Computed values

Formula & Case & Method & Remark & Quadrupole coupling C_Q of ¹⁷O [MHz] \\
\hline
amorphous InGaZnO$_4$ quenched at 3 K/ps & O atom (bonded to 2 In, 1 Ga and 1 Zn; 3.59 Å from the defect) at an O vacancy (charge 0; the missing O was bonded to 3 In; nearest metals In at 1.9 Å, In at 2.0 Å, In at 2.1 Å, Zn at 2.9 Å and Ga at 3.4 Å) & LAK on r2SCAN geometries & such values missed their lab check; a learned potential made the glass & -2.22 \\